the reaction RuCl(CO)3* → Ru(CO)3* + Cl* on Ru/Si-terminated CsCl-type RuSi(110) was studied in rev-vdW-DF2, where its Ru-Cl distance in the transition state (breaking bond) equals 3.10 Å, its magnitude of the transition state's imaginary frequency (rigid slab) equals 84 cm-1, its net Bader charge on the adsorbate in the transition state equals -0.63 e and its zero-point correction to the forward barrier equals -0.01 eV. RuCl2(CO)3* + AlH2* → RuCl(CO)3* + AlH2Cl* on Ru(0001) was studied in rev-vdW-DF2 (remark: the barrier may be too low, as DFT didn't follow the whole path), where its Ru-Cl distance in the transition state (breaking bond) equals 3.44 Å, its Cl-Al distance in the transition state (forming bond) equals 2.59 Å, its magnitude of the transition state's imaginary frequency (rigid slab) equals 97 cm-1, its net Bader charge on the adsorbate in the transition state equals -0.41 e and its zero-point correction to the forward barrier equals -0.01 eV. RuCl* → Ru* + Cl* on Al-terminated RuAl(100) was studied in rev-vdW-DF2, where its Ru-Cl distance in the transition state (breaking bond) equals 3.09 Å, its magnitude of the transition state's imaginary frequency (rigid slab) equals 88 cm-1, its net Bader charge on the adsorbate in the transition state equals -2.64 e and its zero-point correction to the forward barrier equals -0.02 eV.